{"compound": "Rb2BiMoO4(PO4)", "space_group": "Ibca", "method": "DFT (r2SCAN)", "nearest-neighbour P–O distance [Å]": 1.54, "nearest-neighbour Mo–O distance [Å]": 1.76, "nearest-neighbour Bi–O distance [Å]": 2.37, "nearest-neighbour Rb–O distance [Å]": 2.84}
{"compound": "BaSr3Mg", "space_group": "C2/m", "method": "DFT (r2SCAN)", "site-projected magnetic moment of Ba [μB]": -0.07}
{"compound": "monoclinic Sc8SbTe3", "space_group": "Pm", "method": "DFT (r2SCAN)", "mean atomic volume [Å³/atom]": 23.8}
{"compound": "rhombohedral Al4NiCo2", "space_group": "R-3m", "method": "DFT (r2SCAN)", "Re(ε) at 633 nm": -4.9, "imaginary dielectric function ε2(633 nm)": 13}
{"compound": "monoclinic UCs2O2Se2", "space_group": "C2/m", "method": "r²SCAN+rVV10", "valence-band separation Ev1 − Ev2 [eV]": 0.05}
{"compound": "CrZn5", "space_group": "Cmmm", "method": "DFT (r2SCAN)", "maximum sphere-projected spin moment [μB]": 3.37}
{"compound": "Nb6PtGe", "space_group": "Pm-3", "method": "DFT (r2SCAN)", "ε″ (interband, 0.5 eV)": 113, "ε″ (interband, 0.75 eV)": 52, "ε″ (interband, 1 eV)": 56, "ε″ (interband, 1.25 eV)": 62, "ε″ (interband, 1.5 eV)": 48, "ε″ (interband, 2 eV)": 36}
{"compound": "tetragonal Pt3Ni", "space_group": "P4/mmm", "method": "DFT (r2SCAN)", "site-projected magnetic moment of Ni [μB]": 1.10}
{"compound": "monoclinic MoTi2", "space_group": "C2/m", "method": "DFT (r2SCAN)", "nearest-neighbour Ti–Mo distance [Å]": 2.55}
{"compound": "tetragonal ZrSrN2", "space_group": "P4/nmm", "method": "DFT (r2SCAN)", "B/G ratio": 2.68, "P-wave velocity VP [km s⁻¹]": 5.87, "speed of sound (transverse waves) [km s⁻¹]": 2.93, "mean acoustic wave velocity [km s⁻¹]": 3.29, "T_Debye [K]": 380, "minimum lattice thermal conductivity [W/mK]": 0.99}
{"compound": "tetragonal Pt4PdNi4", "space_group": "I4/mmm", "method": "DFT (r2SCAN)", "optical absorption per unit volume of a small spherical particle in water between 400 and 700 nm [μm²/μm³]": 14, "optical absorption per unit volume of a small spherical particle in water between 700 and 1350 nm [μm²/μm³]": 2.9}
{"compound": "tetragonal Au4Pd4Mn", "space_group": "I4/mmm", "method": "DFT (r2SCAN)", "shear modulus [GPa]": 45.3, "Young's modulus [GPa]": 124, "Poisson's ratio σ": 0.37, "density [g cm⁻³]": 14.6, "K [GPa]": 162, "universal anisotropy index (5G_V/GR + KV/KR − 6)": 0.83}
{"compound": "monoclinic AuGeP", "space_group": "C2", "method": "hybrid DFT (HSE06)", "calculated smallest direct gap [eV]": 1.15, "calculated E_gap with SO coupling [eV]": 0.59, "calculated Eg^dir (with SOC) [eV]": 1.04}
{"compound": "Ba4LaPt3O12", "space_group": "C2/m", "method": "DFT (r2SCAN)", "remark": "metallic, and in good metals electrons carry most of the heat", "B/G ratio": 2.90, "P-wave velocity VP [km s⁻¹]": 4.42, "speed of sound (transverse waves) [km s⁻¹]": 2.15, "mean acoustic wave velocity [km s⁻¹]": 2.42, "T_Debye [K]": 287, "minimum lattice thermal conductivity [W/mK]": 0.77}
{"compound": "rhombohedral Sc8Sb3PTe4", "space_group": "R-3m", "method": "DFT (r2SCAN)", "optical absorption per unit volume of a small spherical particle in water between 400 and 700 nm [μm²/μm³]": 13, "optical absorption per unit volume of a small spherical particle in water between 700 and 1350 nm [μm²/μm³]": 8.4}
{"compound": "trigonal InSrNaCl6", "space_group": "P-31c", "method": "r²SCAN+rVV10", "nearest-neighbour In–Cl distance [Å]": 2.53, "nearest-neighbour Na–Cl distance [Å]": 2.83, "nearest-neighbour Sr–Cl distance [Å]": 2.88}
{"compound": "brownmillerite-type Co2Ca2O5", "space_group": "Ima2", "method": "r²SCAN+U", "net magnetization [T]": 0.22, "DOS spin polarization at EF [%]": -79}
{"compound": "trigonal RhNaCsCl6", "space_group": "P312", "method": "r²SCAN+rVV10 shifted to the HSE06 gap", "zero-frequency electronic refractive index": 1.94, "high-frequency dielectric constant": 3.76, "refractive index at 589 nm": 1.88, "long-wavelength birefringence": 0.162, "optical anisotropy Δn (589 nm)": 0.232, "lowest photon energy with direct absorption coefficient α_dir ≥ 1 μm⁻¹ [eV]": 1.53}
{"compound": "monoclinic Ba6SbAs2I3", "space_group": "C2/m", "method": "r²SCAN+rVV10", "EFG Vzz (Sb) [×10²¹ V/m²]": 4.74, "electric field gradient asymmetry η at the antimony nucleus": 0.03, "magnitude of e²qQ/h at the Sb site [MHz]": 62.2, "maximum antimony nuclear quadrupole resonance (NQR) frequency [MHz]": 18.7, "EFG Vzz (As) [×10²¹ V/m²]": 3.01, "electric field gradient asymmetry η at the arsenic nucleus": 0.02}
{"compound": "orthorhombic AlAg2Ba6", "space_group": "Fmmm", "method": "r²SCAN+rVV10", "Ba 5d projected DOS at the Fermi level (states/eV per Ba atom)": 0.93, "Ag 4d projected DOS at the Fermi level (states/eV per Ag atom)": 0.038, "Al 3p projected DOS at the Fermi level (states/eV per Al atom)": 0.78}
{"compound": "triclinic Ag2Co2Y5", "space_group": "P-1", "method": "DFT (r2SCAN)", "magnetic moment [μB/atom]": 0.00}
{"compound": "cubic AlPdMgSc", "space_group": "F-43m", "method": "DFT (r2SCAN)", "plasma frequency [eV]": 1.95, "rms electron group velocity at EF [×10⁵ m/s]": 3.25, "ρλ [×10⁻¹⁶ Ω m²]": 43.9}
{"compound": "Rb2KCu2Cl7", "space_group": "I4/mmm", "method": "r²SCAN+rVV10", "formation energy from the elements [eV per atom]": -1.57}
{"compound": "orthorhombic AgYLa2S5", "space_group": "Cmc21", "method": "DFT (r2SCAN)", "Ag 4d electron count per atom (filled states)": 9.7, "normalized first moment of the occupied Ag 4d projected density of states about the VBM [eV]": -3.84, "La 5d electron count per atom (filled states)": 1.7, "La 4f electron count per atom (filled states)": 0.2, "normalized first moment of the occupied La 4f projected density of states about the VBM [eV]": -2.30, "Y 4d electron count per atom (filled states)": 1.8}
{"compound": "orthorhombic ZnPt6Ni5", "space_group": "Immm", "method": "DFT (r2SCAN)", "Ni 3d projected DOS at the Fermi level (states/eV per Ni atom)": 1.11, "Pt 5d projected DOS at the Fermi level (states/eV per Pt atom)": 0.49, "Zn 3d projected DOS at the Fermi level (states/eV per Zn atom)": 0.013}
{"compound": "monoclinic Pu2SrRb3O9", "space_group": "Cm", "method": "DFT (r2SCAN)", "formation energy from the elements [eV per atom]": -2.52}
{"compound": "YScBrCl2", "space_group": "C2/m", "method": "r²SCAN+rVV10 shifted to the HSE06 gap", "calculated offset of the absorption onset above the band gap [eV]": 0.20, "lowest photon energy with direct absorption coefficient α_dir ≥ 10 μm⁻¹ [eV]": 1.40, "direct-transition absorption coefficient α(589 nm) [per μm]": 34, "limiting efficiency of a 0.5-micrometre-thick solar cell based on the direct absorption spectrum [%]": 27.3}
{"compound": "tetragonal Ga2Zr5Si", "space_group": "I4/mcm", "method": "DFT (r2SCAN)", "Zr 4d projected DOS at the Fermi level (states/eV per Zr atom)": 1.01, "Ga 4s projected DOS at the Fermi level (states/eV per Ga atom)": 0.021, "Ga 4p projected DOS at the Fermi level (states/eV per Ga atom)": 0.20, "Si 3p projected DOS at the Fermi level (states/eV per Si atom)": 0.11}
{"compound": "CuBeCr4S8", "space_group": "F-43m", "method": "DFT (r2SCAN)", "Re(ε) at 633 nm": 11, "imaginary dielectric function ε2(633 nm)": 4.9}
{"compound": "hexagonal SnInMn4C2", "space_group": "P-6m2", "method": "r²SCAN with spin–orbit coupling", "magnetocrystalline anisotropy energy per unit volume [MJ/m³]": 0.43, "magneto-crystalline anisotropy energy E_MCA [meV per magnetic atom]": 0.071}
{"compound": "Y2MnZnC", "space_group": "P4/mmm", "method": "DFT (r2SCAN)", "C 2p electron count per atom (filled states)": 3.5, "DOS-weighted average of E − EF over occupied C 2p states [eV]": -2.82}
{"compound": "monoclinic In2Ni2Ba", "space_group": "C2/m", "method": "DFT (r2SCAN)", "Ba 5p electron count per atom (filled states)": 5.9, "DOS-weighted average of E − EF over occupied Ba 5p states [eV]": -13.60, "Ni 3d electron count per atom (filled states)": 9.0, "DOS-weighted average of E − EF over occupied Ni 3d states [eV]": -1.56, "In 5s electron count per atom (filled states)": 1.4, "DOS-weighted average of E − EF over occupied In 5s states [eV]": -5.65}